{"compound": "Nb2SSeTe2", "space_group": "P3m1", "method": "TASK", "N(E) within ~0.2 eV of EF [states/eV per atom]": 1.002}
{"compound": "V5Se4", "space_group": "I4/m", "system": "+4.5% uniaxial strain along [100], other dimensions held", "method": "PBEsol", "N(E) within ~0.2 eV of EF [states/eV per atom]": 0.736, "E_strain [meV atom⁻¹]": 17.49, "uniaxial tensile stress (negative in compression) [GPa]": 8.061}
{"compound": "Zr₂Mo₂CN₃", "space_group": "Imm2", "method": "r2SCAN", "N(E) within ~0.2 eV of EF [states/eV per atom]": 0.439}
{"compound": "ruthenium germanide (Ru₃Ge₄)", "space_group": "C2/m", "system": "in the unit cell of Ni₃Ge₄", "method": "r2SCAN", "N(E) within ~0.2 eV of EF [states/eV per atom]": 0.530}